At the PBE level, ordered Zr0.5Ti0.5O2 (1 0 0) (space group #31) (t_film = 5.9 Å) shows an E_vac − E_CBM of 3.50 eV.

According to r2SCAN, ordered Sc0.6Al0.4N (1 0 0) (space group #12) (t_film = 10.4 Å) has an E_vac − E_CBM of 3.18 eV.

According to LDA, In4GaPAs4 (1 0 0) (space group #119) (t_film = 8.4 Å) has an E_vac − E_CBM of 4.32 eV.

According to PBEsol+U, pseudobrookite-type MgTi2O5 (0 0 1) (t_film = 10.0 Å) has an E_vac − E_CBM of 3.07 eV.

At the revPBE level, ordered AlP0.5As0.5 (11-20) (space group #160) (t_film = 9.9 Å) shows an E_vac − E_CBM of 4.54 eV.

According to PBE, GaAl4As3Sb2 (11-20) (space group #160) (t_film = 4.2 Å) has an E_vac − E_CBM of 3.68 eV.

According to HSE06@PBE, an isolated sheet of GeBiSbTe2Se2 has an E_vac − E_CBM of 4.49 eV.

At the PBEsol level, the (110) surface of MgMnN2 (space group I-42d) (6.4 Å film) (remark: doubtful) shows an E_vac − E_CBM of 4.04 eV.

At the HSE06@PBE level, a (0 0 1)-oriented surface of altaite (PbTe) (t_film = 9.7 Å) shows an E_vac − E_CBM of 3.57 eV. Measurements on PbTe (cubic, Fm-3m) find an electron affinity of 4.6 eV (298 K).

According to HSEsol, the (110) surface of RbKCl2 (space group P4/mmm) (12.5 Å film) has an E_vac − E_CBM of 0.92 eV.

According to PBE, rutile TiO2 (0 0 1) (t_film = 5.9 Å) has an E_vac − E_CBM of 4.08 eV. Measurements on TiO2 (rutile, P42/mnm) find an electron affinity of 4 eV (single crystal, vacuum-reduced n-type, derived using Au work function 4.9 eV, Au Schottky barrier height).

At the LDA level, an isolated sheet of ordered SnS0.5Se0.5 (space group #26) (4L) (remark: doubtful) shows an E_vac − E_CBM of 4.15 eV.